Computed values

## SiC (No. 166)
r²SCAN+rVV10 results
net magnetic moment μ: 0.00 μB per atom

## SnV2O6 (No. 162)
PBEsol+DMFT at 600 K results
magnetic-ion share of the DMFT DOS at the gap edge where that share is smaller (0 if gapless or if a wide band sets the gap): 0.00 %

## AlTi2O4 (No. 227)
a test of r²SCAN+U's magnetic order (no splitting calculated) results
remark: not an altermagnet
average altermagnetic spin splitting (HSE06): 0.000 eV

## TiSi2N4 (No. 148)
DFT-r2SCAN results
net magnetic moment μ: 0.00 μB per atom

## K3SrF5 (No. 187)
DFT-r2SCAN results
net magnetic moment μ: 0.00 μB per atom

## Mn3MoN4 (No. 215)
DFT-r2SCAN results
density ρ: 5.37 g cm⁻³
cohesive energy: 4.90 eV/atom

## Nb12Mn12Ge3Si5B4 (No. 174)
DFT-r2SCAN results
atomic volume: 13.7 A^3/atom

## Co5SiB2 (No. 140), (211) face
DFT-r2SCAN results
γ_surf: 2.52 J/m2

## YAgTeS (No. 156)
r²SCAN+rVV10 results
net magnetic moment μ: 0.00 μB per atom

## HgMnS2 (No. 33)
DFT-r2SCAN results
density ρ: 5.64 g cm⁻³
decomposition energy (negative if stable): 18 meV atom⁻¹
cohesive energy: 3.06 eV/atom

## La3AgO5 (P63/mcm)
DFT-r2SCAN results
net magnetic moment μ: 0.00 μB per atom

## Ti2Mo3Al5 (C2/m)
DFT-r2SCAN results
density ρ: 5.63 g cm⁻³
cohesive energy: 4.75 eV/atom
N(EF): 0.475 per eV per atom

## Ti7CrGa4 (P63/mmc)
DFT-r2SCAN results
E_form: -0.40 eV/atom

## NiFeVO5 (No. 15)
r²SCAN+U results
largest altermagnetic band splitting: 0.36 eV
average altermagnetic (AM) splitting of opposite-spin bands: 0.080 eV
energy of the lowest non-altermagnetic order relative to the lowest altermagnetic order: 13.0 meV per magnetic atom

## Mg2Cd3S5 (No. 44), metal: Mg
r²SCAN+rVV10 results
reduction limit V_red (vs. Mg): 0.91 V
Mg capacity of the first reduction step: 294 mAh/g
oxidation potential vs. Mg metal: 1.69 V
Mg capacity of the first oxidation step: 98 mAh/g

## FeCoAl4 (No. 22)
DFT-r2SCAN results
density ρ: 4.82 g cm⁻³
decomposition energy (negative if stable): 86 meV atom⁻¹
cohesive energy: 4.22 eV/atom
N(EF): 0.21 per eV per atom

## Co2C (Pnnm)
DFT-r2SCAN results
computed E_gap: 0.00 eV

## Re6Mn23 (No. 42)
DFT-r2SCAN results
maximum local magnetic moment: 3.75 Bohr magnetons
saturation magnetization: 0.00 T
absolute value of the spin polarization at EF: 0.00 %

## Y2CuO4 (No. 64)
r²SCAN+U results
computed E_gap: 1.36 eV

## PtHg (P6/mmm)
DFT-r2SCAN results
net magnetic moment μ: 0.00 μB per atom

## Sr3Y2Si3 (No. 193)
DFT-r2SCAN results
atomic volume: 29.5 A^3/atom

## YMgFeCoGe2 (No. 115)
DFT-r2SCAN results
E_form: -0.38 eV/atom

## TmFePd6 (No. 225), double counting: fixed, bands: pbesol, kelvin: 600
PBEsol+DMFT at 600 K with a fixed double counting, paramagnetic results
remark: 4f levels left out; 4f moments left out
gap in the paramagnetic DMFT spectral function: 0.0 eV
largest persistent on-site moment along one axis in the paramagnetic DMFT solution: 3.10 Bohr magnetons
highest DMFT-calculated instantaneous local moment along the quantization axis: 3.20 Bohr magnetons

## SrCaHf2O6 (No. 31)
DFT-r2SCAN results
bulk modulus B: 167 GPa